Simulation summary

bixbyite indium(III) oxide, Os(In) defect, charge +2, spin 3/2, on the In site with 6 O at a mean 2.18 Å, about S6 symmetry, nucleus: In with 6 O at 2.11 to 2.24 Å, 3.86 Å from the atom with the most spin, mean of 6 alike by r²SCAN on HSE06 geometries (remark: the isotropic part lacks core polarization) => ¹¹⁵In isotropic hyperfine constant 10.9 MHz, axial component of the ¹¹⁵In hyperfine tensor, (A∥ − a_iso)/2 0.81 MHz
indium(III) phosphide, H(i)–B(In) center, charge 0, spin 1/2, about C3v symmetry, nucleus: In with 4 P at 2.56 to 2.57 Å, 10.76 Å from the atom with the most spin, mean of 3 alike by r²SCAN on HSE06 geometries (remark: this charge is never the stable one; the isotropic part lacks core polarization; in a test radical the isotropic part was over 25% off the all-electron value) => ¹¹⁵In isotropic hyperfine constant 8.63 MHz, axial component of the ¹¹⁵In hyperfine tensor, (A∥ − a_iso)/2 0.39 MHz
InGaZnO4 in P2/m, N on O's site next to N on O's site, Ga and Zn ordered in rows, charge +2, spin 1, on the O site with 2 Ga and 2 Zn at a mean 1.99 Å and the O site with 3 In and 1 Zn at a mean 2.12 Å, about C1 symmetry, nucleus: In with 5 O at 2.08 to 2.31 Å and 1 N at 2.22 Å, 2.22 Å from the atom with the most spin by DD-PBE0 on HSE06 geometries (remark: the ground state is unsure; the isotropic part lacks core polarization) => ¹¹⁵In isotropic hyperfine constant 208 MHz, axial component of the ¹¹⁵In hyperfine tensor, (A∥ − a_iso)/2 13.7 MHz
monoclinic hafnia, In(Hf)–Al(Hf) center, charge -1, spin 1/2, about C1 symmetry, nucleus: In with 6 O at 2.09 to 2.37 Å, part of the defect, 2.66 Å from the atom with the most spin by DD-PBE0 on HSE06 geometries (remark: this charge is never the stable one; the isotropic part lacks core polarization) => ¹¹⁵In isotropic hyperfine constant -48.1 MHz, axial component of the ¹¹⁵In hyperfine tensor, (A∥ − a_iso)/2 3.65 MHz
silicon, Se(Si)–In(Si) center, charge 0, spin 1/2, about C3v symmetry, nucleus: In with 3 Si at 2.51 Å and 1 Se at 2.74 Å, part of the defect, 4.12 Å from the atom with the most spin by HSE06 (remark: probably depends on the cell's size; the isotropic part lacks core polarization) => ¹¹⁵In isotropic hyperfine constant 15.7 MHz, axial component of the ¹¹⁵In hyperfine tensor, (A∥ − a_iso)/2 6.19 MHz
diamond (carbon), In(C) defect, charge +1, spin 1, about C3v symmetry, nucleus: In with 12 C at 1.88 to 2.59 Å, part of the defect, 1.93 Å from the atom with the most spin by PBEsol on HSE06 geometries (remark: the isotropic part lacks core polarization) => ¹¹⁵In isotropic hyperfine constant -159 MHz, axial component of the ¹¹⁵In hyperfine tensor, (A∥ − a_iso)/2 -64.0 MHz
germanium, V(Ge)–In(Ge) center, at the measured lattice, charge -2, spin 1/2, about C2h symmetry, nucleus: In with 6 Ge at 2.83 to 2.86 Å, part of the defect, 2.85 Å from the atom with the most spin by HSE06 (remark: probably depends on the cell's size; sensitive to the k-mesh; the isotropic part lacks core polarization) => ¹¹⁵In isotropic hyperfine constant -270 MHz, axial component of the ¹¹⁵In hyperfine tensor, (A∥ − a_iso)/2 2.46 MHz